First-principles data

formula  symmetry  method  result
Ni₂MnSbO₆  P1, triclinic  r²SCAN+U  occupation n_5p per Sb atom 1.1; barycentre of the filled part of the Sb 5p band referenced to the valence band edge E_v -5.80 eV; occupation n_2p per O atom 5.1; barycentre of the filled part of the O 2p band referenced to the valence band edge E_v -3.65 eV
Cu2ZnSnSe3S  Cm  HSE06 + spin-orbit coupling  m_h* in the heaviest direction 1.4 m_0; DOS effective mass m*_DOS (holes) 0.66 m_0; valence-band effective DOS at 300 K 1.3e+19 cm^-3
Pd3InP  P1  DFT-r2SCAN  volume per atom 17 Å³ per atom
Tl₂AgCrCl₆  C2/m, monoclinic  r²SCAN+U+rVV10  calculated energy band gap 2.0 eV
Sc₂CoP  P2₁/m, monoclinic  DFT-r2SCAN  plasma frequency 2.18 eV; Fermi velocity v_F (rms) 2.99 ×10⁵ m/s; ρ·λ 32.8 ×10⁻¹⁶ Ω m²; smallest principal plasma frequency 1.24 eV; largest principal value of ω_p 2.92 eV; ρλ along the most favorable axis 20.3 ×10⁻¹⁶ Ω m²
Ca₂ZnAsP  Cmc2₁, orthorhombic  r²SCAN shifted to the HSE06 gap  calculated absorption onset relative to the band gap 0.33 eV; direct absorption onset at α = 10 μm⁻¹ 2.80 eV; α_direct at λ = 589 nm 2.8 per μm; photovoltaic efficiency limit of a 0.5 μm film from direct optical transitions 18.9 %
Pd₁₄CuSn  Amm2, orthorhombic  DFT-r2SCAN  magnetization 0.14 T; spin polarization at the Fermi level -51 %
FrRaNbS₄  P2₁/m, monoclinic  r²SCAN+rVV10  formation energy per atom -1.7 eV atom⁻¹
Ag₂PbGeSe₄  I222, orthorhombic  r²SCAN+rVV10  Ag-site V_zz -11.1 ×10²¹ V/m²; Ag-site field-gradient asymmetry parameter 0.95; Pb-site V_zz -17.3 ×10²¹ V/m²; Pb-site field-gradient asymmetry parameter 0.11; Ge-site V_zz 0.68 ×10²¹ V/m²; Ge-site field-gradient asymmetry parameter 0.40
NiZnGa  Amm2, orthorhombic  DFT-r2SCAN  occupation n_3d per Ni atom 8.9; mean energy of the filled nickel 3d states measured from the Fermi level -2.37 eV; occupation n_3d per Zn atom 10; mean energy of the filled zinc 3d states measured from the Fermi level -7.59 eV; occupation n_4s per Ga atom 1.4; mean energy of the filled gallium 4s states measured from the Fermi level -6.90 eV
AuSnAs₂  C2/m, monoclinic  DFT-r2SCAN  width of the photon-energy range with hyperbolic dispersion 0.00 eV; ⟨ε_2^inter⟩ (800–2500 nm) 30
CaLaPt₄  F-43m, cubic  DFT-r2SCAN  wavelength of the dip in reflectivity 490 nm; R_min at the reflectivity dip 43 %
MgHfAu₆  C2/m, monoclinic  DFT-r2SCAN  mean Bader charge on magnesium atoms 1.65 e; mean Bader charge on hafnium atoms 1.94 e; mean Bader charge on gold atoms -0.60 e
Zn₃Al  C2/m, monoclinic  DFT-r2SCAN  second-order elastic constant C11 121 GPa; second-order elastic constant C12 90.5 GPa; second-order elastic constant C13 72.9 GPa; second-order elastic constant C22 94.3 GPa; second-order elastic constant C23 59.6 GPa; second-order elastic constant C33 132 GPa
Nb₁₁W  Immm, orthorhombic  DFT-r2SCAN  width of the photon-energy range with hyperbolic dispersion 0.00 eV; ⟨ε_2^inter⟩ (800–2500 nm) 20
Mg₂RhZn₃  R-3m, rhombohedral  DFT-r2SCAN  CIELAB lightness 78; a* 1; CIELAB b* (+ yellow, − blue) 1; CIE 1976 a,b chroma 2
La₈CoNi₂  C2/m, monoclinic  DFT-r2SCAN  volume per atom 31 Å³ per atom
Ti₅Zn₃  P4/mmm, tetragonal  DFT-r2SCAN  net spin moment 0.1 μ_B/atom
La₄Ni₂Zn₃  P2/m, monoclinic  DFT-r2SCAN  formation energy per atom -0.3 eV atom⁻¹
NbSnSb  Fmmm, orthorhombic  DFT-r2SCAN  CIELAB lightness 77; a* 0.00; CIELAB b* (+ yellow, − blue) -1; CIE 1976 a,b chroma 1
Pb₂(SeO₄)F₂  C2/c, monoclinic  DFT-r2SCAN  mean Bader atomic volume of lead 20.5 Å^3; mean Bader atomic volume of selenium 8.2 Å^3; mean Bader atomic volume of oxygen 15.0 Å^3; mean Bader atomic volume of fluorine 13.7 Å^3
ErAgW₂O₈  C2/m, monoclinic  DFT-r2SCAN  energy spacing of the two uppermost valence bands 0.08 eV
BaIr2Si2  P21/c  DFT-r2SCAN  minimum Ir–Si interatomic distance 2.32 Å; minimum Ba–Ir interatomic distance 3.24 Å
BaPd3P2  C2/m  DFT-r2SCAN  formation energy per atom -0.8 eV atom⁻¹
Zr₅Ir  C2/m, monoclinic  DFT-r2SCAN  mean Bader charge on zirconium atoms 0.46 e; mean Bader charge on iridium atoms -2.28 e
Ti2AgC  P63/mmc  DFT-r2SCAN  Ti atomic magnetic moment μ(Ti) 0.11 μB; Ag atomic magnetic moment μ(Ag) 0.04 μB
C₂H₄F₂O₆Pb₂S₂  C2/c, monoclinic  DFT-HSE06  calculated energy band gap 5.8 eV
Y₄GaCTe  Cmcm, orthorhombic  DFT-r2SCAN  CIELAB lightness 72; a* 3; CIELAB b* (+ yellow, − blue) 8; CIE 1976 a,b chroma 8
Ti₃Nb₃Al₂  Pmmm, orthorhombic  DFT-r2SCAN  occupation n_3d per Ti atom 2.8; mean energy of the filled titanium 3d states measured from the Fermi level -1.32 eV; occupation n_4d per Nb atom 4.4; mean energy of the filled niobium 4d states measured from the Fermi level -1.66 eV; occupation n_3p per Al atom 2.5; mean energy of the filled aluminum 3p states measured from the Fermi level -2.35 eV
ScZrPt₄Ga₂  P-6m2, hexagonal  DFT-r2SCAN  Sc-site V_zz -2.42 ×10²¹ V/m²; Sc-site field-gradient asymmetry parameter 0.00; abs(C_Q) for Sc 12.9 MHz; max. NQR freq. (Sc) 2.76 MHz; Zr-site V_zz -5.67 ×10²¹ V/m²; Zr-site field-gradient asymmetry parameter 0.00
Li₅FeO₄  Pbca, orthorhombic  DFT-HSE06  calculated energy band gap 4.5 eV
MgMnCu₄Al₂  I4₁/amd, tetragonal  DFT-r2SCAN  Mg-site V_zz -0.17 ×10²¹ V/m²; Mg-site field-gradient asymmetry parameter 0.75; abs(C_Q) for Mg 0.827 MHz; max. NQR freq. (Mg) 0.228 MHz; Mn-site V_zz -0.43 ×10²¹ V/m²; Mn-site field-gradient asymmetry parameter 0.81